- α-cristobalite SiO2(101) with 4.9 single silanols per nm², C atom (in C7H12HfN; bonded to H, 2 C and Hf; one of 5 alike) of the adsorbed product of the step O-Hf(C5H5)(NMe2)2* + H2 → O-HfH(C5H5)(NMe2)* + HNMe2 (earlier: HfCp(NMe2)3 binds at O-H and loses NMe2 as HNMe2), coverage 0.61 per nm²: r2SCAN ΔSCF on r2SCAN+rVV10 geometries (remark: its lab check passed, but had no case like this; the product may have lower forms) C 1s BE (vs. E_vac of the adsorbate-free surface, one-point calibration to experiment) 290.30 eV
- clean Ru(0001), C atom (bonded to H, 2 C and Hf, and to Ru of the surface; one of 5 alike) of intact adsorbed HfCp2Me2, at a coverage of 0.99/nm²: PBEsol ΔSCF on r2SCAN+rVV10 geometries (remark: its lab check passed, but had no case like this; at best metastable, as a reacted form is lower) binding energy Eb of the carbon 1s level with respect to the Fermi energy after calibration to one experimental line 284.84 eV
- pristine (001) facet of C54-type TiSi₂, C atom (in C2H6N; bonded to 3 H and N; one of 6 alike) of reacted Sn(NMe2)4 (split into C2H6NSn (on Si and Ti), 2 × C2H6N (on Ti) and C2H6N (on Si)), at a coverage of 0.64/nm²: r2SCAN ΔSCF on r2SCAN+rVV10 geometries (remark: its lab check passed, but had no case like this; the thin slab distorts; the surface is metastable, as it has a lower form; other products may be lower) binding energy Eb of the carbon 1s level with respect to the Fermi energy after calibration to one experimental line 285.49 eV
- Mo(110)-(2×1) with 0.5 ML of O in threefold hollow sites, C atom (in C2H6N; bonded to 3 H and N; C-N 1.46 Å) of reacted Ta(NMe2)5 (split into C8H24N4Ta (on Mo and O) and C2H6N (on Mo)), at a coverage of 0.89/nm²: PBEsol ΔSCF on r2SCAN+rVV10 geometries (remark: its lab check passed, but had no case like this; other products may be lower) binding energy Eb of the carbon 1s level with respect to the Fermi energy after calibration to one experimental line 285.25 eV
- bare monoclinic HfO2(-111), C atom (bonded to O and Mo; one of 5 alike) of intact adsorbed Mo(CO)6, coverage 0.76 per nm²: PBEsol ΔSCF on r2SCAN+rVV10 geometries (remark: its lab check passed, but had no case like this) C 1s BE (vs. E_vac of the adsorbate-free surface, one-point calibration to experiment) 291.90 eV
- amorphous Al₂O₃ surface with OH at an areal density of 7.2 nm⁻², C atom (bonded to 3 H and C) of intact adsorbed EtSH, at a coverage of 0.90/nm²: HSE06 ΔSCF on r2SCAN+rVV10 geometries (remark: its lab check passed, but had no case like this; one small patch, and a learned potential made the glass; the surface is metastable, as it has a lower form) C 1s BE (vs. E_vac of the adsorbate-free surface, one-point calibration to experiment) 290.28 eV
- bare Si(100), with buckled dimers (p(2×2)), C atom (bonded to 2 H, O and C; C-O 1.50 Å, C-C 1.50 Å) of intact adsorbed Si(OEt)4, coverage 0.85 per nm²: r2SCAN ΔSCF on r2SCAN+rVV10 geometries (remark: its lab check passed, but had no case like this; at best metastable, as a reacted form is lower; less sure, as electrons probably drifted into a level that the hole pulls down) C 1s BE (vs. E_vac of the adsorbate-free surface, one-point calibration to experiment) 292.01 eV
- clean Cu(111), C atom (bonded to 3 H and C; one of 2 alike) of intact adsorbed acetylacetone (enol), at a coverage of 1.14/nm²: RPBE ΔSCF on r2SCAN+rVV10 geometries (remark: its lab check passed, but had no case like this) binding energy Eb of the carbon 1s level with respect to the Fermi energy after calibration to one experimental line 284.97 eV
- (111) face of TiN with a full O adlayer, one-third H-capped, occupying the positions of the missing next N layer, C atom (in C7H18NSi, which has no bond to the surface; bonded to 2 H and 2 C; one of 2 alike) of reacted trimethyl(pyrrolidino)silane (turned into C7H18NSi (with H from the slab, with no bond to the surface)), at a coverage of 1.08/nm²: PBEsol ΔSCF on r2SCAN+rVV10 geometries (remark: its lab check passed, but had no case like this; an idealized termination; other products may be lower; the hole is probably overscreened in this small cell; a charge-transfer final state, so the main line may lie higher) binding energy Eb of the carbon 1s level with respect to the Fermi energy after calibration to one experimental line 286.51 eV